α-cristobalite SiO2(101) with 4.9 single silanols per nm², band of the O-H stretch of weakly hydrogen-bonded OH bonded to Si (the lower in wavenumber of 2 such; one mode per cell) at the reacting site after the step La-O-H* + HfCl4 → La-O-HfCl3* + HCl (earlier: LaCp3 binds at O-H and loses Cp as CpH, then H2O replaces the grafted group's Cp with OH, releasing CpH (twice)), 1.6 nm² cell
functional: r²SCAN+rVV10
remark: not checked against measurements; the product may have lower forms
infrared intensity (per cell, field normal to the surface): 97 km/mol